Computed values

Formula	Space group	Case	Method	Remark	Result
BaPt$_{4}$Ga$_{2}$	P4$_{2}$/mnm	-	r2SCAN meta-GGA	-	EFG tensor eigenvalue V$_{zz}$ for Pt -11.8 ×10²¹ V/m²; platinum electric field gradient (EFG) asymmetry parameter 0.63
YAG (Y$_{3}$Al$_{5}$O$_{12}$)	Ia-3d	Ti-for-Al substitution (Ti$_\text{Al}$), 16a site at x = 0, y = 0, z = 0, growth conditions giving the lowest defect formation energy	r²SCAN with HSE06 band edges	-	formation energy for E$_{F}$ in the middle of the band gap -1.08 eV
LiInMo$_{3}$O$_{8}$	P3m1	O vacancy defect (Vac$_\text{O}$), Wyckoff 3d, x = 0.16, y = 0.84, z = 0.78	r²SCAN with HSE06 band edges	-	number of unpaired spins in charge state -2 2
Th$_{2}$CH	P3m1	-	r2SCAN meta-GGA	-	resistivity × MFP, worst axis 24.3 ×10⁻¹⁶ Ω m²
Fe$_{3}$Ni$_{12}$Rh	P4/mmm	-	r²SCAN + spin-orbit coupling	-	MAE/V -1.47 MJ/m³; magnetocrystalline energy -0.11 meV per magnetic atom
AlSnSe	R-3m	p-type conduction	HSE06 + spin-orbit coupling	-	S (300 K, doping 1e+18 cm⁻³) -11 μV K⁻¹; S (300 K, doping 1e+19 cm⁻³) -9 μV K⁻¹; S (300 K, doping 1e+20 cm⁻³) 15 μV K⁻¹; S (300 K, doping 1e+21 cm⁻³) 7 μV K⁻¹
La(SO$_{4}$)Cl	P2$_{1}$/c	300 K	r2SCAN meta-GGA	-	median mean free path of heat carriers 3.6 nm; κ-weighted median phonon relaxation time 2.0 ps
Cu2MgSnTe4	I-4	F on Te's site	HSE06 hybrid DFT	further charges may be stable	trap level E$_{t}$ − E$_{v}$ (+/-) 0.32 eV; trap depth E$_{c}$ − E$_{t}$ (+/-) 0.40 eV
AlP0.8125Sb0.1875/Al0.875Ga0.125As on GaAs(001)	-	-	HSE06 + spin-orbit coupling	the electron barrier from the first layer into the second and hole barrier from the first layer into the second missed their lab checks	ΔE$_{c}$ (Al$_{0.875}$Ga$_{0.125}$As relative to AlP$_{0.8125}$Sb$_{0.1875}$) 0.335 eV
hexagonal Ge$_{2}$Sb$_{2}$Te$_{5}$	P-3m1	p-type conduction	r²SCAN + spin-orbit coupling	The undoped crystal's own electrons and holes change the coefficient by 10 μV/K or more up to 10¹⁹ per cm³ at 300 K, up to 10²⁰ at 600 K and up to 10²⁰ at 900 K, and the second set's often at heavier doping and lower temperature too. Those values, of which some even have their sign reversed, hang on the gap, and on giving electrons and holes the same relaxation time. r2SCAN usually makes a gap too narrow	S (900 K, doping 1e+18 cm⁻³) -9 μV K⁻¹; S (900 K, doping 1e+19 cm⁻³) -4 μV K⁻¹; S (900 K, doping 1e+21 cm⁻³) 47 μV K⁻¹
Na2Cr2VSe6	C2/m	-	r²SCAN + spin-orbit coupling	-	μ$_{orb}$ of V (spins ∥ [1 0 −0.07]) -0.038 Bohr magnetons
CsK$_{2}$Ho(PO$_{4}$)$_{2}$	P-3m1	K-on-Ho antisite defect (K$_\text{Ho}$), under the most favorable growth conditions for the defect	r²SCAN with HSE06 band edges	further charges may be stable	formation energy for E$_{F}$ in the middle of the band gap -0.95 eV
HgC$_{12}$N$_{6}$H$_{8}$Cl$_{2}$	P-1	-	r²SCAN+rVV10	-	EFG tensor eigenvalue V$_{zz}$ for Hg 40.4 ×10²¹ V/m²; mercury electric field gradient (EFG) asymmetry parameter 0.86; modulus of the mercury nuclear quadrupole coupling e²Qq/h 378 MHz; highest Hg NQR frequency 211 MHz
Fe$_{14}$ZnAl	P4/mmm	-	r²SCAN + spin-orbit coupling	-	MAE/V 0.14 MJ/m³; magnetocrystalline energy 0.012 meV per magnetic atom; anisotropy field 0.16 T; dimensionless magnetic hardness (κ) 0.19; theoretical limit of the magnetic energy product (BH)_max 259 kJ/m³
MnRh$_{4}$CuAl$_{2}$	P4/mmm	-	r²SCAN + spin-orbit coupling	-	Mn orbital moment for magnetization along the b axis 0.021 Bohr magnetons; orbital magnetic moment of manganese with spins along c 0.025 Bohr magnetons
Cu$_{2}$HgSiTe$_{3}$S	Cm	-	r²SCAN+rVV10	-	root-mean-square displacement of copper atoms along a at 298 K 0.132 Å; rms displacement of Cu along the b axis at 298 K 0.131 Å; u$_{rms}$ of Cu along c at 298 K 0.135 Å; root-mean-square displacement of mercury atoms along a at 298 K 0.182 Å; rms displacement of Hg along the b axis at 298 K 0.131 Å; u$_{rms}$ of Hg along c at 298 K 0.146 Å
ZrFeSn	P-62m	-	r²SCAN + spin-orbit coupling	-	orbital magnetic moment of zirconium with spins along c -0.005 Bohr magnetons; Zr orbital moment for magnetization along the b axis -0.008 Bohr magnetons
CsHgHF$_{6}$	Cm	-	r2SCAN meta-GGA	-	modulus of the mercury nuclear quadrupole coupling e²Qq/h 180 MHz; highest Hg NQR frequency 90.2 MHz
AgNpBr$_{4}$	P2/m	-	r²SCAN+rVV10 shifted to the HSE06 gap	-	absorption threshold for vertical transitions at α = 1 μm⁻¹ 3.06 eV; computed onset energy in excess of the band gap E$_{g}$ 0.09 eV; absorption threshold for vertical transitions at α = 10 μm⁻¹ 3.12 eV; coefficient of direct absorption for 589 nm light 0.00 per μm; photovoltaic efficiency limit of a 0.5 μm film from direct optical transitions 3.8 %
RbCoTiS$_{3}$	P2$_{1}$/m	-	r²SCAN shifted to the HSE06 gap	-	absorption threshold for vertical transitions at α = 10 μm⁻¹ 1.62 eV; coefficient of direct absorption for 589 nm light 29 per μm
Bi$_{2}$NiInO$_{6}$	Pc	-	r²SCAN+U	-	1D u$_{rms}$(Bi) at 298 K 0.076 Å; 1D u$_{rms}$(Ni) at 298 K 0.070 Å; 1D u$_{rms}$(In) at 298 K 0.070 Å; 1D u$_{rms}$(O) at 298 K 0.088 Å
TiVPt$_{2}$	P4/mmm	-	r2SCAN meta-GGA	-	saturation magnetization 0.14 T; P(E$_{F}$) 4 %
Cd0.9Zn0.1SnAs2	I-42d	random alloy	HSE06 hybrid DFT	-	computed band gap with SOC 0.23 eV; computed band-gap bowing 0.10 eV
CaCo2AsN	Cmcm	-	r²SCAN + spin-orbit coupling	-	Co orbital moment for magnetization along the a axis 0.070 Bohr magnetons
LaIrSn$_{2}$	Cmcm	recoil-free γ-ray resonance absorption by iridium-193	r2SCAN meta-GGA	-	Mössbauer quadrupole splitting of iridium -1.59 mm/s; EFG tensor eigenvalue V$_{zz}$ for Ir -9.61 ×10²¹ V/m²; iridium electric field gradient (EFG) asymmetry parameter 0.68
FePt$_{3}$	Pmmm	-	r²SCAN + spin-orbit coupling	-	Fe orbital moment for magnetization along the b axis 0.064 Bohr magnetons; orbital magnetic moment of iron with spins along c 0.085 Bohr magnetons
CaAs2O6	P-31m	As vacancy	r²SCAN with HSE06 band edges	-	number of unpaired spins in charge state +1 2
Yb3PbO	Pm-3m	electrons	HSE06 + spin-orbit coupling	-	S (600 K, doping 1e+18 cm⁻³) -35 μV K⁻¹; S (600 K, doping 1e+19 cm⁻³) -100 μV K⁻¹; S (600 K, doping 1e+20 cm⁻³) -132 μV K⁻¹; S (600 K, doping 1e+21 cm⁻³) -25 μV K⁻¹
BiCuS$_{2}$(001) [Pnma]/In$_{4}$Se$_{3}$(010) [Pnnm] heterojunction	-	-	r²SCAN+rVV10 with HSE06 band edges	this method missed its lab check	ΔE$_{c}$ (BiCuS$_{2}$ relative to In$_{4}$Se$_{3}$) -0.32 eV
Y$_{2}$Ni$_{3}$AuSn$_{4}$	P-4m2	recoil-free γ-ray resonance absorption by gold-197	r2SCAN meta-GGA	-	Mössbauer quadrupole splitting of gold -0.39 mm/s; EFG tensor eigenvalue V$_{zz}$ for Au -3.67 ×10²¹ V/m²; gold electric field gradient (EFG) asymmetry parameter 0.00
NaAu(CN$_{3}$S$_{2}$)$_{2}$·3H$_{2}$O	P-1	-	r²SCAN+rVV10	-	modulus of the gold nuclear quadrupole coupling e²Qq/h 686 MHz; highest Au NQR frequency 347 MHz
La$_{2}$Mg$_{4}$CuAu	Amm2	-	r2SCAN meta-GGA	-	modulus of the gold nuclear quadrupole coupling e²Qq/h 427 MHz; highest Au NQR frequency 213 MHz